Computed values

| Crystal | Theory | Second-order elastic constant C11 [GPa] | Second-order elastic constant C12 [GPa] | Second-order elastic constant C44 [GPa] |
|---|---|---|---|---|
| skutterudite RhSb₃ | DFT (r2SCAN) | 194 | 49.4 | 52.7 |